DFT results

| Crystal | Space group | System | Functional | Result | expt. |
|---|---|---|---|---|---|
| orthorhombic TaRuB | Pmma, no. 51 | - | r2SCAN | E_form -0.67 eV per atom | - |
| monoclinic FeGe | C2/m, no. 12 | transition: Curie | r²SCAN linear response, Monte Carlo | Curie temperature from linear response 842 K | FeGe (B20, P213): Curie temperature = 278 K (helimagnetic ordering) |
| tetragonal Ta3In | P4/mmm, no. 123 | - | r2SCAN | mean atomic volume 18.7 Å³/atom | - |
| Hf5Si3 | P63/mcm | - | r2SCAN | ρ_calc 11.06 g/cm^3; energy relative to competing phases 38 meV atom⁻¹; atomization energy per atom 6.51 eV per atom; density of states at the Fermi level 0.36 per eV per atom | density = 10.8 g/cm³ (D8_8 hexagonal, calculated from lattice constants) |